DFT results

Cu₄Ga₈Yb (I4/mmm); DFT-r2SCAN; mean Bader basin volume (Yb) 15.8 Å³; mean Bader basin volume (Cu) 13.4 Å³; mean Bader basin volume (Ga) 16.0 Å³
Na2MnV2Se6 (C2/m); DFT-r2SCAN; mean Bader basin volume (Na) 9.7 Å³; mean Bader basin volume (Mn) 10.7 Å³; mean Bader basin volume (V) 10.6 Å³; mean Bader basin volume (Se) 32.1 Å³
Cu₂Mn₃NiO₂₄P₆ (P1); r2SCAN+U; mean Bader basin volume (Cu) 10.2 Å³; mean Bader basin volume (Ni) 8.4 Å³; mean Bader basin volume (Mn) 6.6 Å³; mean Bader basin volume (P) 2.8 Å³; mean Bader basin volume (O) 14.3 Å³
AuLaSb₂ (I4/mmm); r2SCAN+rVV10; mean Bader basin volume (La) 22.4 Å³; mean Bader basin volume (Au) 22.4 Å³; mean Bader basin volume (Sb) 29.7 Å³
InMn₂Se₆Tl₂ (C2/m); r2SCAN+rVV10; mean Bader basin volume (Tl) 29.4 Å³; mean Bader basin volume (Mn) 11.0 Å³; mean Bader basin volume (In) 16.6 Å³; mean Bader basin volume (Se) 29.7 Å³
Ce₂Cl₄S (C2/c); r2SCAN+U; mean Bader basin volume (Ce) 19.6 Å³; mean Bader basin volume (S) 27.2 Å³; mean Bader basin volume (Cl) 28.8 Å³
InPtTe₄ (C2/m); r2SCAN+rVV10; mean Bader basin volume (Pt) 21.3 Å³; mean Bader basin volume (In) 20.1 Å³; mean Bader basin volume (Te) 31.2 Å³
Br₄Fr₅I (Immm); r2SCAN+rVV10; mean Bader basin volume (Fr) 46.7 Å³; mean Bader basin volume (I) 61.0 Å³; mean Bader basin volume (Br) 49.2 Å³
V4CSe5 (C2/m); DFT-r2SCAN; mean Bader basin volume (V) 9.5 Å³; mean Bader basin volume (C) 12.1 Å³; mean Bader basin volume (Se) 25.8 Å³
HfNa₃Pu₂Se₆ (C2/m); r2SCAN+rVV10; mean Bader basin volume (Na) 9.5 Å³; mean Bader basin volume (Pu) 21.9 Å³; mean Bader basin volume (Hf) 13.9 Å³; mean Bader basin volume (Se) 35.7 Å³
Al₉BaMn₂O₂₀PbSr (P1); r2SCAN+U; mean Bader basin volume (Ba) 24.5 Å³; mean Bader basin volume (Sr) 17.8 Å³; mean Bader basin volume (Pb) 22.1 Å³; mean Bader basin volume (Mn) 7.2 Å³; mean Bader basin volume (Al) 3.5 Å³; mean Bader basin volume (O) 15.3 Å³
HPaSTe (R3m); r2SCAN+rVV10; mean Bader basin volume (Pa) 18.7 Å³; mean Bader basin volume (H) 6.0 Å³; mean Bader basin volume (Te) 36.5 Å³; mean Bader basin volume (S) 28.0 Å³
AuIn₂LaPt (P4/nmm); DFT-r2SCAN; mean Bader basin volume (La) 23.8 Å³; mean Bader basin volume (Pt) 28.0 Å³; mean Bader basin volume (Au) 26.0 Å³; mean Bader basin volume (In) 19.8 Å³
GaIrScZn (F4̄3m); DFT-r2SCAN; mean Bader basin volume (Sc) 10.1 Å³; mean Bader basin volume (Ir) 23.0 Å³; mean Bader basin volume (Zn) 12.9 Å³; mean Bader basin volume (Ga) 14.3 Å³
Fe₄K₄O₂₀P₅ (Cc); r2SCAN+U; mean Bader basin volume (K) 19.5 Å³; mean Bader basin volume (Fe) 9.3 Å³; mean Bader basin volume (P) 2.8 Å³; mean Bader basin volume (O) 16.1 Å³
four-layer hexagonal barium ruthenium trioxide; DFT-r2SCAN; mean Bader basin volume (Ba) 21.8 Å³; mean Bader basin volume (Ru) 10.4 Å³; mean Bader basin volume (O) 12.0 Å³
FeGaIrZr (F4̄3m); DFT-r2SCAN; mean Bader basin volume (Zr) 12.5 Å³; mean Bader basin volume (Fe) 13.3 Å³; mean Bader basin volume (Ir) 22.2 Å³; mean Bader basin volume (Ga) 13.5 Å³
La2Ir4SnGe3 (P-4m2); DFT-r2SCAN; mean Bader basin volume (La) 20.4 Å³; mean Bader basin volume (Ir) 22.6 Å³; mean Bader basin volume (Sn) 17.3 Å³; mean Bader basin volume (Ge) 15.1 Å³
FeGa₈Lu₂ (P4/mmm); DFT-r2SCAN; mean Bader basin volume (Lu) 14.4 Å³; mean Bader basin volume (Fe) 13.4 Å³; mean Bader basin volume (Ga) 18.4 Å³
CuGe₂Hf₂ (C2/m); DFT-r2SCAN; mean Bader basin volume (Hf) 15.2 Å³; mean Bader basin volume (Cu) 14.0 Å³; mean Bader basin volume (Ge) 19.6 Å³
H₃Li₄O₁₆P₄V₂ (P1); r2SCAN+U; mean Bader basin volume (Li) 3.1 Å³; mean Bader basin volume (V) 9.1 Å³; mean Bader basin volume (H) 1.8 Å³; mean Bader basin volume (P) 2.8 Å³; mean Bader basin volume (O) 15.4 Å³
Br₇CsK₂Pb₂ (Imm2); r2SCAN+rVV10; mean Bader basin volume (Cs) 45.7 Å³; mean Bader basin volume (K) 20.3 Å³; mean Bader basin volume (Pb) 25.9 Å³; mean Bader basin volume (Br) 44.3 Å³
Ba4NTe2 (I4/mmm); r2SCAN+rVV10; mean Bader basin volume (Ba) 30.1 Å³; mean Bader basin volume (N) 18.8 Å³; mean Bader basin volume (Te) 57.7 Å³
Nb₆PdPt (I4/mmm); DFT-r2SCAN; mean Bader basin volume (Nb) 16.1 Å³; mean Bader basin volume (Pd) 19.2 Å³; mean Bader basin volume (Pt) 22.5 Å³